bare tetragonal SrTiO3(001), TiO2-ended, recoil ejection of Sr from the surface, kick along the outward normal to the Sr atom, which has 12 Sr-O bonds to the surface and lies 1.85 Å below the highest atom, 1.21 nm² cell at 0 K, one trajectory after a recoil of 21.69 eV | r²SCAN molecular dynamics | strontium height increase Δh at 139.5 fs: 6.55 Å | strontium height increase Δh at 160.5 fs: 7.03 Å | strontium height increase Δh at 184.5 fs: 7.54 Å